Relaxed structures from a DFT study of interstitial H near the interface of Al2SiO5 on GaN(0001)

They can include metastable forms and reference structures, such as a clean host or a free molecule. Learned potentials proposed many of the starting structures, and made any amorphous part.

A periodic cell (Al30Ga75H5N75O76Si15, net moment 1 μB), relaxed in r2SCAN:
276
Lattice="11.4785 0 0 -0.4415 11.47 0 0.5053 -0.5656 23.5528" pbc="T T T"
N 3.626 0.918 0.018
N 0.493 1.643 0.045
N 7.249 8.566 0.019
N 1.028 10.124 0.031
N 2.704 3.909 0.058
N 8.131 5.537 0.12
N 10.304 7.842 0.064
N 9.403 10.852 0.062
N 4.978 6.272 0.295
Ga 5.427 1.494 0.425
Ga 8.496 0.712 0.486
Ga 7.619 3.723 0.561
Ga 4.465 4.437 0.576
Ga 1.454 5.26 0.616
Ga 9.919 6.003 0.637
Ga 3.592 7.575 0.559
Ga 5.89 9.822 0.559
Ga 2.842 10.569 0.588
Ga 2.258 2.169 0.665
Ga 10.737 2.99 0.658
Ga 6.788 6.819 0.655
Ga 0.597 8.329 0.666
Ga 8.947 9.07 0.7
Ga -0.309 11.367 0.698
N 5.424 1.447 2.432
N 8.493 0.678 2.471
N 7.616 3.728 2.522
N 3.628 7.563 2.55
N 5.87 9.872 2.523
N 2.308 2.177 2.606
N 10.715 2.969 2.602
N 4.522 4.478 2.558
N 1.451 5.281 2.579
N 9.85 6.034 2.591
N 6.746 6.801 2.607
N 0.576 8.328 2.598
N 8.958 9.09 2.624
N 2.779 10.612 2.55
N -0.328 11.365 2.623
Ga 6.733 0.187 3.151
Ga 3.67 0.924 3.175
Ga 0.55 1.683 3.247
Ga 8.934 2.454 3.172
Ga 5.853 3.214 3.16
Ga 2.758 3.977 3.197
Ga 11.168 4.757 3.219
Ga 8.071 5.511 3.194
Ga 4.958 6.275 3.173
Ga 1.891 7.048 3.236
Ga 10.287 7.815 3.237
Ga 7.175 8.593 3.215
Ga 4.101 9.343 3.182
Ga 1.023 10.111 3.235
Ga 9.369 10.886 3.216
N 6.73 0.177 5.118
N 3.648 0.924 5.142
N 8.935 2.455 5.129
N 5.845 3.221 5.119
N 8.058 5.516 5.149
N 4.955 6.282 5.132
N 4.085 9.346 5.143
N 0.55 1.683 5.195
N 2.752 3.979 5.155
N 11.156 4.751 5.166
N 1.878 7.055 5.181
N 10.277 7.826 5.183
N 7.167 8.589 5.163
N 1.001 10.116 5.183
N 9.375 10.882 5.165
Ga 11.582 -0.099 5.829
Ga 8.491 0.681 5.789
Ga 5.403 1.445 5.775
Ga 2.323 2.197 5.806
Ga 10.699 2.967 5.786
Ga 7.608 3.726 5.766
Ga 4.52 4.5 5.769
Ga 1.443 5.263 5.798
Ga 9.829 6.031 5.779
Ga 6.717 6.793 5.77
Ga 3.652 7.562 5.795
Ga 0.565 8.337 5.827
Ga 8.934 9.095 5.801
Ga 5.84 9.865 5.79
Ga 2.767 10.615 5.817
N 8.496 0.68 7.74
N 5.386 1.453 7.724
N 10.698 2.968 7.738
N 7.603 3.725 7.72
N 4.506 4.505 7.722
N 1.439 5.27 7.744
N 9.832 6.033 7.722
N 6.705 6.794 7.721
N 3.646 7.56 7.742
N 5.829 9.866 7.745
N 11.566 -0.105 7.795
N 2.308 2.195 7.777
N 0.568 8.353 7.781
N 8.93 9.089 7.754
N 2.749 10.61 7.784
Ga 8.05 5.527 8.308
Ga 6.719 0.191 8.353
Ga 3.644 0.916 8.409
Ga 0.524 1.687 8.392
Ga 8.936 2.465 8.375
Ga 5.822 3.24 8.36
Ga 2.754 3.996 8.387
Ga 11.153 4.752 8.354
Ga 4.943 6.275 8.398
Ga 1.89 7.055 8.39
Ga 10.274 7.819 8.366
Ga 7.154 8.577 8.368
Ga 4.072 9.324 8.429
Ga 9.346 10.863 8.428
Ga 0.99 10.131 8.474
N 8.063 5.541 10.235
N 6.708 0.222 10.278
N 8.94 2.482 10.338
N 5.806 3.257 10.306
N 11.16 4.748 10.303
N 1.888 7.055 10.324
N 10.298 7.808 10.304
N 7.137 8.567 10.312
N 3.634 0.912 10.379
N 0.497 1.682 10.358
N 2.734 3.998 10.355
N 4.927 6.256 10.356
N 4.066 9.298 10.384
N 9.297 10.854 10.406
N 0.97 10.164 10.492
Ga 9.822 6.033 10.847
Ga 5.397 1.461 10.944
Ga 2.28 2.199 10.883
Ga 7.588 3.785 10.853
Ga 1.427 5.296 10.948
Ga 6.706 6.774 10.887
Ga 5.838 9.882 10.916
Ga 8.432 0.711 10.984
Ga 10.692 2.998 10.968
Ga 4.493 4.502 11.036
Ga 0.571 8.317 10.954
Ga 8.905 9.016 11.015
Ga 11.471 -0.073 11.053
Ga 3.631 7.522 11.113
Ga 2.806 10.591 11.111
H 9.034 8.681 12.499
O 5.981 10.355 12.629
O 2.219 2.08 12.747
O 7.544 3.827 12.699
O 9.773 5.665 12.692
O 6.808 6.401 12.674
O 5.44 1.813 12.805
O 1.168 5.459 12.84
O 0.912 8.175 12.777
O 11.049 0.363 12.904
O 8.328 1.089 12.858
O 11.09 3.147 12.873
O 4.146 4.157 12.899
O 3.537 7.092 12.892
O 3.281 10.47 12.881
Al 7.091 2.268 13.435
Al 0.593 1.76 13.499
Al 11.131 4.825 13.463
Al 8.167 5.435 13.49
Al 3.852 2.244 13.599
Al 2.112 6.673 13.782
Al 9.476 0.182 13.923
O 8.104 10.089 14.034
Si 6.418 10.074 14.119
Si 0.511 8.831 14.206
Al 6.329 7.041 14.284
Si 4.245 4.769 14.428
O 1.297 10.224 14.423
Si 2.836 10.812 14.374
O 10.458 8.919 14.525
O 8.107 7.043 14.599
O 5.901 8.641 14.631
O 3.441 0.912 14.666
O 5.523 5.603 14.845
O 8.69 4.475 14.865
Al 8.798 8.638 14.882
O 7.048 2.395 15.114
O 4.062 3.262 15.13
O 2.9 5.503 15.056
O 1.111 7.545 15.099
O 6.445 -0.302 15.204
O 0.732 1.647 15.168
O 11.176 5.211 15.232
O 9.661 0.729 15.52
O 3.502 10.264 15.827
Si 9.739 4.724 15.985
Al 11.535 6.723 16.448
Al 0.953 0.726 16.549
O 8.523 9.201 16.458
Si 6.596 2.397 16.608
Al 5.538 -0.359 16.665
Al 3.493 2.353 16.694
O 5.213 1.494 16.849
O 10.074 3.319 16.768
O 1.738 3.462 16.828
Al 2.727 5.002 16.909
O 9.683 6.094 16.896
O 0.678 10.484 16.856
Al 9.417 1.38 17.066
O 2.588 0.912 17.268
O 6.497 3.833 17.29
O 1.442 6.15 17.406
Al 2.572 10.591 17.364
O 3.87 6.519 17.532
O 11.09 8.084 17.463
O 7.681 1.584 17.583
Al 11.691 3.197 17.605
O 6.726 6.786 17.583
O 3.879 3.797 17.781
O 11.277 1.36 17.865
Si 8.105 9.695 17.887
O 6.493 10.155 17.87
Si 0.337 9.365 18.001
O 9.346 -0.305 18.246
Al 8.432 6.731 18.168
O 1.982 9.003 18.178
O 4.125 10.754 18.2
Si 5.31 6.831 18.312
Al 2.444 7.281 18.407
Al 5.409 3.964 18.622
O 8.394 8.41 18.851
O 11.325 4.165 18.988
O 4.854 8.171 19.114
Al 5.283 9.868 19.143
O 8.839 5.323 19.209
O 11.217 10.179 19.224
Al 10.722 0.143 19.267
O 9.221 2.582 19.273
O 5.375 5.565 19.387
Al 7.581 1.86 19.488
Si 9.811 4.115 19.573
O 6.119 2.848 19.815
O 2.188 6.925 20.028
O 7.361 0.271 20.195
O 10.688 0.906 20.908
O 5.438 9.968 20.946
H 3.739 1.739 21.205
O 10.21 3.846 21.199
Al 5.588 5.764 21.189
O 1.738 -0.396 21.284
O 7.84 2.386 21.334
O 1.329 2.618 21.305
O 2.315 4.702 21.334
O 9.425 7.233 21.3
O 6.293 7.444 21.306
O 0.274 8.627 21.44
O 2.983 9.056 21.352
O 8.074 9.729 21.356
Si 6.843 10.74 21.45
O 4.844 4.012 21.539
O 7.063 4.837 21.536
O 0.38 6.049 21.486
Si 2.408 6.316 21.502
Al 9.554 2.2 21.585
Si 6.439 3.323 21.555
Al 0.513 4.222 21.602
O 4.069 6.646 21.607
Al 7.917 8.014 21.649
Al 4.644 8.407 21.589
Al 0.887 1.013 21.725
Al 3.194 3.186 21.686
Si 1.555 9.584 21.802
Si 10.906 7.306 21.859
H 4.023 0.402 22.551
H 8.546 5.012 22.65
H 9.906 10.209 22.595
N 7.219 -0.367 23.224
N 6.341 2.737 23.354
N 2.322 6.512 23.401
N 9.511 1.927 23.459
N 11.708 4.168 23.536
N 4.662 8.746 23.504

A periodic cell (Al30Ga75H5N75O76Si15, charge +1), relaxed in r2SCAN:
276
Lattice="11.4785 0 0 -0.4415 11.47 0 0.5053 -0.5656 23.5528" pbc="T T T"
N 0.471 1.685 0.049
N 10.292 7.873 0.037
N 7.248 8.668 0.044
N 1.02 10.155 0.02
N 3.586 0.951 0.061
N 2.7 3.986 0.075
N 8.079 5.584 0.066
N 9.39 10.904 0.074
Ga 8.455 0.744 0.54
Ga 7.574 3.761 0.537
Ga 3.668 7.554 0.546
Ga 5.383 1.507 0.57
Ga 10.677 3.024 0.636
Ga 4.514 4.537 0.582
Ga 1.417 5.312 0.632
Ga 9.885 6.035 0.604
Ga 6.723 6.877 0.624
Ga 0.592 8.352 0.636
Ga 5.856 9.886 0.576
Ga 2.829 10.565 0.605
Ga 2.234 2.222 0.713
Ga 8.956 9.109 0.721
Ga -0.316 11.398 0.714
N 8.479 0.707 2.502
N 5.396 1.471 2.517
N 7.597 3.76 2.499
N 4.519 4.517 2.54
N 3.628 7.577 2.524
N 5.851 9.901 2.539
N 2.293 2.216 2.625
N 10.69 2.998 2.581
N 1.435 5.314 2.575
N 9.834 6.06 2.559
N 6.734 6.836 2.573
N 0.574 8.349 2.57
N 8.96 9.12 2.635
N 2.768 10.635 2.556
N -0.333 11.395 2.627
Ga 6.722 0.203 3.191
Ga 3.64 0.943 3.216
Ga 8.914 2.491 3.18
Ga 5.84 3.256 3.181
Ga 2.758 4.02 3.203
Ga 11.147 4.785 3.212
Ga 8.055 5.547 3.177
Ga 4.96 6.307 3.173
Ga 1.892 7.08 3.231
Ga 10.286 7.834 3.23
Ga 7.168 8.617 3.209
Ga 4.09 9.357 3.188
Ga 1.012 10.129 3.237
Ga 9.364 10.914 3.233
Ga 0.526 1.719 3.255
N 6.727 0.199 5.143
N 8.929 2.483 5.132
N 5.841 3.251 5.129
N 8.057 5.54 5.132
N 4.956 6.305 5.125
N 4.078 9.364 5.145
N 3.634 0.946 5.164
N 0.542 1.711 5.196
N 2.752 4.007 5.155
N 11.152 4.775 5.155
N 1.878 7.077 5.173
N 10.28 7.843 5.174
N 7.168 8.609 5.158
N 0.996 10.134 5.181
N 9.375 10.906 5.173
Ga 11.583 -0.076 5.835
Ga 8.493 0.706 5.798
Ga 5.397 1.473 5.784
Ga 2.315 2.227 5.817
Ga 10.694 2.995 5.792
Ga 7.606 3.756 5.774
Ga 4.517 4.528 5.78
Ga 1.438 5.288 5.799
Ga 9.827 6.052 5.778
Ga 6.718 6.814 5.767
Ga 3.651 7.579 5.798
Ga 0.565 8.354 5.831
Ga 8.937 9.113 5.798
Ga 5.837 9.88 5.793
Ga 2.761 10.631 5.825
N 8.505 0.7 7.745
N 5.386 1.477 7.728
N 10.703 2.991 7.74
N 7.607 3.747 7.724
N 4.508 4.524 7.729
N 1.442 5.286 7.746
N 9.839 6.051 7.722
N 6.711 6.805 7.715
N 3.652 7.57 7.741
N 8.941 9.103 7.749
N 5.832 9.879 7.742
N 11.574 -0.085 7.799
N 2.31 2.219 7.783
N 0.578 8.366 7.784
N 2.753 10.626 7.786
Ga 6.721 0.209 8.338
Ga 8.06 5.548 8.314
Ga 3.644 0.935 8.408
Ga 0.528 1.71 8.397
Ga 8.943 2.487 8.375
Ga 5.827 3.262 8.366
Ga 2.759 4.017 8.4
Ga 11.159 4.772 8.365
Ga 4.953 6.292 8.406
Ga 1.899 7.066 8.398
Ga 10.284 7.834 8.372
Ga 7.163 8.587 8.353
Ga 4.074 9.335 8.422
Ga 9.355 10.876 8.426
Ga 0.996 10.146 8.475
N 8.083 5.561 10.242
N 6.712 0.235 10.261
N 8.954 2.5 10.335
N 5.819 3.275 10.314
N 11.174 4.764 10.319
N 1.909 7.057 10.333
N 10.32 7.822 10.314
N 7.15 8.571 10.287
N 3.64 0.924 10.377
N 0.507 1.702 10.362
N 2.749 4.013 10.373
N 4.947 6.266 10.366
N 4.07 9.302 10.373
N 9.313 10.862 10.409
N 0.984 10.175 10.492
Ga 7.605 3.806 10.85
Ga 8.44 0.722 10.948
Ga 5.403 1.474 10.931
Ga 2.292 2.212 10.892
Ga 9.839 6.05 10.866
Ga 6.724 6.788 10.896
Ga 5.849 9.885 10.865
Ga 11.493 -0.057 11.044
Ga 10.703 3.014 10.983
Ga 1.44 5.306 10.971
Ga 0.598 8.326 10.954
Ga 8.909 9.021 11.004
Ga 4.508 4.516 11.056
Ga 3.653 7.529 11.123
Ga 2.822 10.601 11.102
H 8.975 8.628 12.48
O 6.011 10.303 12.581
O 7.581 3.842 12.699
O 9.799 5.688 12.718
O 6.838 6.42 12.688
O 8.337 1.089 12.821
O 5.448 1.825 12.793
O 2.237 2.099 12.758
O 1.024 8.178 12.767
O 11.096 0.383 12.897
O 11.102 3.167 12.897
O 4.164 4.172 12.941
O 1.196 5.46 12.882
O 3.598 7.072 12.908
O 3.307 10.466 12.871
Al 7.104 2.27 13.391
Al 0.617 1.788 13.521
Al 11.145 4.841 13.501
Al 8.191 5.438 13.51
Al 3.868 2.262 13.609
Al 9.51 0.185 13.846
Al 2.161 6.681 13.788
O 8.14 10.104 14.005
Si 6.455 10.088 14.07
Si 0.57 8.832 14.179
Al 6.352 7.063 14.291
O 10.504 8.89 14.407
O 1.332 10.23 14.438
Si 2.87 10.819 14.36
Si 4.283 4.784 14.47
O 8.131 7.044 14.629
O 3.47 0.913 14.661
O 5.961 8.675 14.66
Al 8.853 8.64 14.814
O 8.753 4.49 14.893
O 5.567 5.617 14.874
O 6.457 -0.224 15.079
O 7.073 2.473 15.058
O 2.956 5.531 15.139
O 1.162 7.556 15.099
O 0.795 1.746 15.201
O 4.089 3.268 15.165
O 11.195 5.252 15.293
O 9.738 0.767 15.419
O 3.553 10.277 15.814
Si 9.757 4.764 16.048
Al 0.121 6.752 16.441
O 8.753 9.252 16.398
Al 5.6 -0.379 16.563
Al 1.083 0.835 16.575
Si 6.673 2.467 16.555
Al 3.647 2.4 16.761
Al 9.527 1.401 16.946
O 5.327 1.528 16.852
O 10.093 3.359 16.868
O 0.766 10.582 16.881
O 1.762 3.519 17.022
Al 2.776 5.037 16.986
O 9.692 6.099 17.001
O 2.706 0.977 17.311
O 6.628 3.881 17.29
O 11.174 8.135 17.419
Al 2.66 10.626 17.371
O 7.811 1.628 17.462
O 1.476 6.181 17.461
O 6.552 10.102 17.601
Al 11.696 3.246 17.736
O 4.022 3.892 17.786
O 3.907 6.671 17.802
O 6.715 6.806 17.759
Si 8.173 9.716 17.769
O 11.3 1.393 17.882
Si 0.392 9.424 17.974
O 9.347 -0.254 18.22
O 2.027 9.063 18.212
O 4.231 10.778 18.161
Al 8.438 6.756 18.25
Al 2.386 7.331 18.502
Al 5.574 4.07 18.649
Si 5.353 6.927 18.584
O 8.424 8.486 18.803
Al 5.529 10.085 19.085
Al 10.743 0.138 19.233
O 11.237 4.059 19.201
O 11.228 10.183 19.21
Al 7.497 1.637 19.256
O 8.783 5.332 19.332
O 5.078 8.36 19.385
O 9.025 2.541 19.592
O 5.445 5.59 19.596
O 6.219 2.751 19.705
Si 9.689 4.092 19.729
O 6.982 0.002 19.77
O 2.068 7.021 20.134
O 10.681 0.88 20.885
O 5.252 10.237 21.183
O 1.77 -0.345 21.283
O 1.373 2.589 21.296
O 10.059 3.778 21.34
O 2.306 4.745 21.294
O 9.383 7.512 21.274
O 3.027 9.175 21.33
O 7.92 10.028 21.318
H 4.364 10.613 21.336
O 7.593 1.506 21.41
O 4.531 2.542 21.393
O 11.587 5.992 21.39
O 6.385 7.537 21.376
O 0.318 8.634 21.433
Si 7.245 -0.294 21.497
Al 9.413 2.074 21.515
Si 6.145 2.865 21.53
O 6.706 4.379 21.5
Al 5.751 5.863 21.529
Si 2.5 6.348 21.519
O 4.112 6.672 21.484
Al 4.67 8.41 21.515
Al 0.404 4.252 21.566
Al 0.825 0.998 21.749
Al 7.921 8.302 21.708
Al 2.995 3.211 21.795
Si 10.864 7.352 21.825
Si 1.564 9.617 21.8
H 4.009 0.478 22.602
H 8.569 5.024 22.599
H 9.902 10.276 22.607
N 7.162 -0.313 23.334
N 2.332 6.539 23.344
N 9.45 1.941 23.415
N 6.303 2.676 23.387
N 11.695 4.192 23.507
N 5.509 5.729 23.513
N 4.647 8.753 23.476

A periodic cell (Al30Ga75H5N75O76Si15, net moment 1 μB), relaxed in r2SCAN:
276
Lattice="11.4785 0 0 -0.4415 11.47 0 0.5053 -0.5656 23.5528" pbc="T T T"
N 3.593 0.932 0.021
N 10.297 7.847 0.044
N 7.243 8.602 0.018
N 1.022 10.142 0.024
N 0.468 1.671 0.054
N 2.69 3.975 0.057
N 8.074 5.555 0.063
N 9.392 10.872 0.061
Ga 8.462 0.729 0.5
Ga 5.393 1.498 0.502
Ga 3.641 7.534 0.543
Ga 10.681 3.014 0.646
Ga 7.569 3.735 0.551
Ga 4.505 4.518 0.58
Ga 1.41 5.285 0.642
Ga 9.871 6.001 0.614
Ga 6.695 6.824 0.619
Ga 5.853 9.836 0.553
Ga 2.845 10.574 0.616
Ga 2.248 2.203 0.686
Ga 0.594 8.324 0.665
Ga 8.936 9.084 0.718
Ga -0.334 11.394 0.729
N 8.476 0.686 2.473
N 5.4 1.446 2.473
N 7.599 3.741 2.509
N 4.509 4.5 2.542
N 3.618 7.563 2.522
N 5.847 9.876 2.511
N 2.295 2.195 2.605
N 10.691 2.983 2.584
N 1.427 5.294 2.578
N 9.829 6.039 2.56
N 6.723 6.809 2.568
N 0.568 8.334 2.581
N 8.951 9.097 2.627
N 2.764 10.617 2.553
N -0.339 11.376 2.631
Ga 6.719 0.184 3.167
Ga 3.65 0.93 3.202
Ga 8.911 2.467 3.177
Ga 5.835 3.229 3.166
Ga 2.754 3.997 3.204
Ga 11.142 4.767 3.224
Ga 8.046 5.525 3.184
Ga 4.949 6.287 3.176
Ga 1.889 7.06 3.238
Ga 10.276 7.815 3.236
Ga 7.158 8.591 3.206
Ga 4.087 9.337 3.188
Ga 1.01 10.114 3.246
Ga 9.352 10.895 3.23
Ga 0.531 1.704 3.254
N 6.724 0.176 5.127
N 8.928 2.46 5.13
N 5.836 3.228 5.121
N 8.052 5.523 5.138
N 4.95 6.287 5.13
N 4.076 9.346 5.144
N 3.634 0.927 5.155
N 0.541 1.692 5.195
N 2.746 3.986 5.155
N 11.147 4.757 5.163
N 1.873 7.059 5.178
N 10.274 7.825 5.177
N 7.162 8.59 5.154
N 0.994 10.117 5.186
N 9.37 10.885 5.17
Ga 11.577 -0.094 5.837
Ga 8.486 0.685 5.795
Ga 5.397 1.451 5.779
Ga 2.314 2.205 5.817
Ga 10.69 2.973 5.794
Ga 7.601 3.734 5.769
Ga 4.514 4.506 5.777
Ga 1.435 5.269 5.803
Ga 9.82 6.034 5.785
Ga 6.712 6.796 5.772
Ga 3.647 7.564 5.803
Ga 0.56 8.337 5.835
Ga 8.929 9.095 5.801
Ga 5.835 9.863 5.793
Ga 2.761 10.615 5.827
N 8.499 0.681 7.746
N 5.384 1.456 7.728
N 10.698 2.971 7.744
N 7.602 3.729 7.723
N 4.504 4.507 7.729
N 9.833 6.034 7.728
N 6.706 6.792 7.723
N 3.646 7.558 7.748
N 5.828 9.862 7.748
N 11.569 -0.103 7.803
N 2.306 2.198 7.786
N 1.437 5.271 7.75
N 0.571 8.351 7.789
N 8.934 9.086 7.755
N 2.75 10.608 7.791
Ga 6.718 0.19 8.347
Ga 8.053 5.529 8.313
Ga 3.643 0.916 8.413
Ga 0.525 1.69 8.4
Ga 8.936 2.467 8.376
Ga 5.824 3.242 8.363
Ga 2.754 3.998 8.396
Ga 11.153 4.754 8.364
Ga 4.946 6.276 8.404
Ga 1.893 7.053 8.4
Ga 10.277 7.819 8.375
Ga 7.158 8.574 8.366
Ga 4.072 9.322 8.434
Ga 9.35 10.86 8.431
Ga 0.993 10.13 8.481
N 8.074 5.541 10.243
N 6.712 0.217 10.274
N 8.947 2.482 10.341
N 5.815 3.256 10.314
N 11.168 4.746 10.32
N 1.902 7.046 10.339
N 10.312 7.804 10.318
N 7.148 8.559 10.309
N 3.64 0.907 10.387
N 0.503 1.681 10.37
N 2.742 3.994 10.369
N 4.939 6.251 10.366
N 4.072 9.29 10.392
N 9.31 10.846 10.416
N 0.983 10.158 10.506
Ga 5.403 1.458 10.938
Ga 2.288 2.194 10.889
Ga 7.597 3.785 10.852
Ga 9.831 6.031 10.86
Ga 6.717 6.771 10.892
Ga 5.848 9.874 10.896
Ga 8.44 0.706 10.963
Ga 10.698 2.995 10.979
Ga 4.501 4.498 11.042
Ga 1.435 5.289 10.962
Ga 0.588 8.312 10.96
Ga 8.912 9.008 11.016
Ga 11.487 -0.077 11.055
Ga 3.647 7.514 11.124
Ga 2.819 10.586 11.119
H 9.014 8.641 12.5
O 6.01 10.322 12.613
O 7.566 3.825 12.706
O 9.788 5.668 12.714
O 6.831 6.402 12.684
O 8.342 1.077 12.839
O 5.45 1.807 12.806
O 2.235 2.077 12.759
O 0.976 8.164 12.786
O 11.084 0.36 12.917
O 11.097 3.148 12.896
O 4.158 4.157 12.92
O 1.186 5.448 12.872
O 3.579 7.073 12.912
O 3.308 10.465 12.896
Al 7.106 2.255 13.408
Al 0.612 1.768 13.514
Al 11.14 4.824 13.485
Al 8.181 5.423 13.504
Al 3.865 2.239 13.602
Al 2.141 6.668 13.784
Al 9.502 0.18 13.883
O 8.139 10.089 14.029
Si 6.451 10.073 14.101
Si 0.558 8.82 14.206
Al 6.343 7.043 14.283
Si 4.271 4.769 14.446
Si 2.871 10.809 14.388
O 10.5 8.87 14.505
O 1.335 10.209 14.458
O 8.121 7.03 14.624
O 3.463 0.908 14.684
O 5.944 8.65 14.653
Al 8.832 8.625 14.846
O 8.721 4.477 14.895
O 5.547 5.606 14.862
O 7.111 2.394 15.083
O 4.09 3.254 15.14
O 2.933 5.502 15.105
O 1.16 7.541 15.115
O 6.473 -0.279 15.158
O 0.779 1.711 15.189
O 11.178 5.239 15.268
O 9.722 0.741 15.47
O 3.551 10.275 15.85
Si 9.745 4.752 16.029
Al 11.553 6.745 16.43
O 8.639 9.2 16.436
Al 5.612 -0.388 16.643
Al 1.056 0.826 16.578
Si 6.67 2.437 16.574
Al 3.643 2.364 16.719
O 5.31 1.507 16.843
O 10.083 3.367 16.867
Al 2.748 4.995 16.932
O 0.75 10.574 16.886
Al 9.482 1.371 17.003
O 1.731 3.494 16.959
O 9.691 6.114 16.958
O 6.587 3.89 17.221
O 2.682 0.972 17.315
O 1.44 6.142 17.429
O 11.172 8.125 17.446
Al 2.654 10.64 17.392
O 7.772 1.607 17.529
Al 11.689 3.239 17.712
O 3.98 3.865 17.737
O 3.885 6.621 17.686
O 6.694 6.792 17.744
O 6.528 10.115 17.75
Si 8.143 9.692 17.834
O 11.295 1.389 17.889
Si 0.382 9.425 17.982
O 9.359 -0.29 18.236
Al 8.419 6.741 18.218
O 2.024 9.053 18.203
O 4.208 10.798 18.219
Al 2.391 7.307 18.373
Si 5.305 6.899 18.531
Al 5.532 4.068 18.589
O 8.432 8.441 18.841
O 11.302 4.114 19.171
Al 5.452 10.074 19.215
O 11.245 10.2 19.226
Al 10.738 0.151 19.251
O 8.804 5.317 19.266
O 4.956 8.303 19.31
Al 7.526 1.722 19.38
O 9.151 2.548 19.45
O 5.348 5.576 19.549
O 6.182 2.805 19.628
Si 9.736 4.096 19.656
O 7.082 0.065 19.947
O 2.125 7.111 20.07
H 2.544 8.313 20.524
O 10.673 0.906 20.899
O 5.34 10.028 21.083
O 2.353 4.715 21.204
O 2.873 9.062 21.209
O 1.754 -0.333 21.295
O 7.653 1.955 21.331
O 1.402 2.578 21.289
O 10.104 3.836 21.286
O 9.422 7.286 21.274
O 6.369 7.468 21.332
O 8.031 9.841 21.319
O 4.6 2.579 21.404
O 0.374 6.054 21.441
O 0.251 8.655 21.432
Al 9.421 2.148 21.536
Si 6.229 2.917 21.513
Al 0.448 4.22 21.541
O 6.688 4.461 21.479
Al 5.655 5.85 21.506
Si 2.392 6.309 21.519
O 4.029 6.702 21.488
Al 4.707 8.409 21.522
Si 6.758 10.807 21.474
Al 7.953 8.123 21.676
Al 0.807 1.015 21.763
Al 3.048 3.195 21.77
Si 1.463 9.654 21.848
Si 10.895 7.315 21.857
H 4.061 0.381 22.552
H 8.543 4.997 22.596
H 9.892 10.238 22.595
N 7.182 -0.341 23.239
N 9.466 1.938 23.42
N 6.31 2.693 23.405
N 2.316 6.514 23.354
N 11.693 4.178 23.481
N 5.469 5.718 23.506
N 4.617 8.74 23.451
